* MgZnBiSbN4 (No. 7), +2% biaxial strain parallel to (001): DFT (PBEsol) calculated smallest direct gap 1.492 eV
* MgLaYO4 (No. 39): DFT (r2SCAN) calculated band gap 4.3 eV
* V2AuAl (No. 139): PET-MAD-S 1.6 (machine-learned potential) (remark: without LO-TO splitting) top optical phonon 331 cm⁻¹
* Sr4Au3Sb (No. 139), -2% biaxial strain parallel to (001): r2SCAN+SOC density of states within about 0.2 eV of the Fermi level 0.475 states/eV per atom, energy relative to the unstrained cell 5.939 meV/atom, mean in-plane stress, positive in tension -1.650 GPa
* LaPtSbO6 (No. 149): hybrid DFT (HSE06) volume 14 Å³ per atom
* H3PS4 (Cm): MACE-MPA-0+D3(BJ) (machine-learned potential) energy of formation -0.3 eV per atom
* TlGaCl6 (No. 5): rev-vdW-DF2 calculated band gap 2.2 eV
* In4BAs3Sb2 (No. 8): MACE-MPA-0 (machine-learned potential) volume 28 Å³ per atom
* VWZn (P3m1): SevenNet-0 (machine-learned potential) volume 15 Å³ per atom
* CsCl-type lead sulfide, under 1.5 GPa pressure: DFT (r2SCAN) (remark: doubtful) density of states within about 0.2 eV of the Fermi level 0.237 states/eV per atom
* Heusler Co2MnGa (Fm-3m): RPA@PBEsol (remark: doubtful: it includes the strain energy of another functional's geometry) energy relative to the P4/mmm (form 1) structure -57.22 meV/atom
* In8N4P2SbAs (No. 8): HSEsol calculated band gap 0.0 eV
* Cs2SeS2 (No. 36), -3% uniaxial deformation along [001]: hybrid DFT (HSE06) calculated smallest direct gap 2.248 eV, hole mass (harmonic mean over directions) 3.767 m_e
* Nb2RuIrO8 (No. 44), +1.5% biaxial strain parallel to (001): TM density of states within about 0.4 eV of the Fermi level 0.222 states/eV per atom, spin polarisation near the Fermi level -31.45 %, largest spin moment on one atom 0.650 μB, energy relative to the unstrained cell 5.554 meV/atom, mean in-plane stress, positive in tension 5.567 GPa
* Ti3PtSi4 (Pm), +0.75% uniaxial strain along [001]: DFT (r2SCAN) density of states within about 0.2 eV of the Fermi level 0.554 states/eV per atom, energy relative to the unstrained cell 0.170 meV/atom, uniaxial stress, positive in tension 0.600 GPa
* VCrB2 (No. 6): DFT (PBEsol) density of states within about 0.4 eV of the Fermi level 0.532 states/eV per atom, energy relative to the C2/m order -4.453 meV/atom
* HgInPTe (No. 160): SOGGA elastic constant C33 101.3 GPa, elastic constant C44 15.81 GPa, Poisson's ratio (Hill average) 0.338, longitudinal speed of sound in a polycrystal 3.450 km/s, transverse speed of sound in a polycrystal 1.706 km/s, elastic Debye temperature 185.3 K
* InBi2Se4 (No. 55): hybrid DFT (HSE06) density of states within about 0.4 eV of the Fermi level 0.259 states/eV per atom
* Lu3CuSiSe7 (No. 173): PET-MAD-S 1.6+D3(BJ) (machine-learned potential) energy of formation -1.4 eV per atom
* Rb3K2LiSb2 (R-3m): DFT (PBEsol) calculated band gap 0.7 eV
* Hf5Bi4 (No. 87), -1.6% biaxial strain parallel to (001): MS0 density of states within about 0.2 eV of the Fermi level 1.104 states/eV per atom
* CoAl2Si2 (C2/m): MACE-MPA-0 (machine-learned potential) volume 14 Å³ per atom
* CsH (Fm-3m), on the lattice of RbH: PBEsol+D3(BJ) Poisson's ratio (Hill average) 0.283, longitudinal speed of sound in a polycrystal 2.731 km/s, transverse speed of sound in a polycrystal 1.503 km/s, elastic Debye temperature 172.3 K
* TiZnCd2 (No. 123): HSE03 (remark: doubtful: a missing or small moment may come from starting with too little spin, or none) bulk modulus 87 GPa